Calculated properties

bare β-Si3N4(0001), C atom (in CH3; bonded to 3 H, and to Si of the surface) of reacted Pt(MeCp)Me3 (split into C9H15Pt (on N and Si) and H (on N)), coverage 0.67 per nm² by HSE06 ΔSCF on r2SCAN+rVV10 geometries (remark: its lab check passed, but had no case like this; the surface is metastable, as it has a lower form; other products may be lower) → binding energy E_b of the carbon 1s level with respect to the vacuum level of the surface without adsorbates (calibrated to one measured line) 290.05 eV
Ge(110) surface with each topmost Ge atom bonded to one H atom, etch step (*Ge)(*GeH)2Ge(OCH3) + H2O(g) → (*Ge)(*GeH)Ge(OCH3)(OH) + *GeH2 (H2O breaking the Ge-Ge chain bond), 1.36 nm² slab model by HSE06-D3(BJ)//r2SCAN+rVV10 (remark: not checked against measurements) → ΔE_ads prior to reaction (< 0 when bound) -0.25 eV, ΔE (separated reactants → product) 1.06 eV
CH3CCHC(CH2)O adsorbed on Al-terminated NiAl(100) by rev-vdW-DF2 → Bader charge on the adsorbate (net) -2.98 e, adsorption-induced work function change at a coverage of one adsorbate per 1.0 nm² -0.29 eV, ω_max of the adsorbate (harmonic) 3048 cm-1
cubic diamond (carbon), Be–Be complex (Be(C)–Be(C)), ground-state structure at each charge state q by r²SCAN → ε(-/0) − E_v 0.81 eV, pressure coefficient of the (0/-1) charge transition level with respect to the valence band edge 5 meV/GPa, rate of change with pressure of E_C − E_T for the (0/-1) level 0 meV/GPa